First-principles data

crystal; space group; system; theory; result
AgAlO2; Pna21; +0.5% uniaxial strain along [010]; r²SCAN; "median ħω of optical transitions 8.403 eV; ΔE vs. the undeformed cell 0.090 meV/atom; uniaxial tensile stress (negative in compression) 0.510 GPa"
SeO2; P42/mbc; -3.6% uniaxial strain along [100], other dimensions held; rev-vdW-DF2; "median ħω of optical transitions 6.202 eV; ΔE vs. the undeformed cell 2.998 meV/atom; uniaxial tensile stress (negative in compression) -1.438 GPa"
Be2Si2PAs3; C2, monoclinic; -; HSE06+BSE; median ħω of optical transitions 4.662 eV
lithium barium orthosilicate (Li2BaSiO4); I-42m, tetragonal; +1% (100) biaxial strain; r²SCAN; "median ħω of optical transitions 11.48 eV; ΔE vs. the undeformed cell 0.816 meV/atom; mean in-plane stress (negative in compression) 1.224 GPa"